DFT results

We ran r2SCAN+U on FrVOF3 in Pbam and found that its absolute value of the spin moment μ_S at the V site (SOC included) is 0.73 μ_B. We ran r2SCAN+rVV10 on Sr₂AgPbCl₈ in P1̄ and found that its absolute value of the spin moment μ_S at the Ag site (SOC included) is 0.38 μ_B.